DFT results

Crystal, Space group, Case, Method, Remark, Result
Pt3Al, P4/mbm, "Bi substituting for Pt (site 3 of 3), 1 in 24", r2SCAN meta-GGA, -, density of states within about 0.4 eV of the Fermi level 0.409 states/eV per atom
La₈SiSb₅, "I4̄, #82", "neutral La interstitial, calculated in a cell of 28 atoms", r2SCAN meta-GGA, -, density of states within about 0.4 eV of the Fermi level 0.834 states/eV per atom
MgAgCu2, I-4m2, "neutral Cu vacancy (site 2 of 2), 32-atom cell", HSE06 hybrid DFT, -, density of states within about 0.4 eV of the Fermi level 0.235 states/eV per atom
Hf₃SSeTe₄, "P3m1, #156", -, rVV10, -, density of states within about 0.4 eV of the Fermi level 0.236 states/eV per atom
TiZrCN, "R3m, #160", "neutral C vacancy, calculated in a cell of 28 atoms", GGA-PBEsol, -, density of states within about 0.4 eV of the Fermi level 0.308 states/eV per atom
FeCo₄, "P3̄m1, #164", "Ru on the Fe site, Ru doping level: 25%", DFT-LDA, -, density of states within about 0.4 eV of the Fermi level 1.335 states/eV per atom; spin polarisation near the Fermi level -21.55 %; net spin moment of the cell 30.84 μB; largest spin moment on one atom 2.238 μB
IrNiCu₂Al₄, "Cmm2, #35", -, HSE06 hybrid DFT, -, density of states within about 0.4 eV of the Fermi level 0.228 states/eV per atom
MgSc₃Pt₂, "Pmc2₁, #26", "neutral Pt vacancy (next to 4 Mg and 5 Sc), calculated in a cell of 24 atoms", GGA-PBEsol, -, density of states within about 0.4 eV of the Fermi level 0.915 states/eV per atom
La2Au4Ga3Si, C222, -, HISS, -, density of states within about 0.4 eV of the Fermi level 0.382 states/eV per atom
Sn₄AsSeS₂, "P2/m, #10", "neutral As antisite on the Se site, calculated in a cell of 32 atoms", HSE06 hybrid DFT, -, density of states within about 0.4 eV of the Fermi level 0.297 states/eV per atom
BaSr₂AlO, "Pmmm, #47", -, HISS, -, density of states within about 0.4 eV of the Fermi level 0.588 states/eV per atom
Sr₂Ag₃Zn₄Sn, "P4̄m2, #115", "neutral Ag vacancy (4-fold site), calculated in a cell of 30 atoms", GGA-PBEsol, doubtful: it relaxed to a cell whose proportions differ from the given one's by over 8%, density of states within about 0.4 eV of the Fermi level 0.451 states/eV per atom
InBi, F-43m, -, GAM, -, density of states within about 0.4 eV of the Fermi level 0.207 states/eV per atom
Nb₅Si₃, "Fmmm, #69", "Ti on the Nb site (11-fold site), 1/20 substitution", optB88-vdW, -, density of states within about 0.4 eV of the Fermi level 0.411 states/eV per atom
Sc4CN, P2/m, -, r2SCAN+D3(BJ), -, density of states within about 0.4 eV of the Fermi level 0.675 states/eV per atom
Nb₃AsS₆, "P2₁/m, #11", -, GGA-PBEsol, -, density of states within about 0.4 eV of the Fermi level 0.458 states/eV per atom
Ag₁₁CuSn₃Sb, "Pmm2, #25", "neutral Ag vacancy (site 6 of 6), calculated in a cell of 32 atoms", BEEF-vdW, -, density of states within about 0.4 eV of the Fermi level 0.285 states/eV per atom
SrIr₂GaSn, "Cmme, #67", "Sb on the Sn site, 1/6 substitution", r2SCAN+SOC, -, density of states within about 0.4 eV of the Fermi level 0.441 states/eV per atom
Mg₃Al₁₃, "Amm2, #38", -, HSE06 hybrid DFT, "doubtful: the k-mesh, or the interpolation on it, may be too coarse", density of states within about 0.4 eV of the Fermi level 0.287 states/eV per atom
Ca₂Au₄Ga₃Sn, "P4̄m2, #115", -, DFT-LDA, -, density of states within about 0.4 eV of the Fermi level 0.415 states/eV per atom
Cr₃CAs, "Cmcm, #63", -, r2SCAN meta-GGA, not the ground state, density of states within about 0.4 eV of the Fermi level 0.762 states/eV per atom; spin polarisation near the Fermi level 18.93 %; largest spin moment on one atom 1.439 μB
NiAl3, Pnma, "Si substituting for Ni, 1 in 8", HSE03+SOC, -, density of states within about 0.4 eV of the Fermi level 0.224 states/eV per atom
NbWMo₁₄, "P4/mmm, #123", "neutral interstitial H, calculated in a cell of 32 atoms", rev-vdW-DF2, -, density of states within about 0.4 eV of the Fermi level 0.626 states/eV per atom
Al3Ga5P4As4, P-1, -, HSE06 hybrid DFT, doubtful: this method may have relaxed the cell to another structure than the given one, density of states within about 0.4 eV of the Fermi level 0.146 states/eV per atom
Ti₃VMo₄Pd₄, "I4mm, #107", -, DFT-LDA, -, density of states within about 0.4 eV of the Fermi level 0.694 states/eV per atom
TaFe₃, "Pm3̄m, #221", -, OFR2, -, density of states within about 0.4 eV of the Fermi level 0.964 states/eV per atom; spin polarisation near the Fermi level -32.45 %; largest spin moment on one atom 1.110 μB
NbFePd₁₄, "P4/mmm, #123", -, BEEF-vdW, -, density of states within about 0.4 eV of the Fermi level 1.018 states/eV per atom; spin polarisation near the Fermi level -12.58 %; largest spin moment on one atom 3.239 μB
Ge₃Si₂C, "P3m1, #156", -, DFT-LDA, "doubtful: the average over energy may be far from the value at the Fermi level itself, and can even change the other way", density of states within about 0.4 eV of the Fermi level 0.156 states/eV per atom
Ca₄Y₃ScTe₈, "R3̄m, #166", "neutral Y interstitial, calculated in a cell of 32 atoms", r2SCAN meta-GGA, -, density of states within about 0.4 eV of the Fermi level 0.537 states/eV per atom
Hf3Zr2C2N3, C2/m, "Ti substituting for Zr, 1 in 6", r2SCAN+SOC, -, density of states within about 0.4 eV of the Fermi level 0.226 states/eV per atom
La₁₄YAl, "P4/mmm, #123", "neutral Al antisite on the La site (site 1 of 5), calculated in a cell of 32 atoms", r2SCAN meta-GGA, -, density of states within about 0.4 eV of the Fermi level 1.403 states/eV per atom
BaPdP, "P2₁3, #198", "neutral Pd antisite on the P site, calculated in a cell of 24 atoms", HSE06 hybrid DFT, -, density of states within about 0.4 eV of the Fermi level 0.346 states/eV per atom